DFT results

Formula, Symmetry, System, Method, Remark, Result
β-Al2TiO5, -, "substitutional antimony on the titanium site, 1 in 6", DFT-r2SCAN, doubtful, substitution energy E_sub 7.5 eV
La3Y2Sn3, "P63/mcm, hexagonal", -, r2SCAN+rVV10+SOC, -, DOS within ~0.4 eV of EF 0.854 states/eV per atom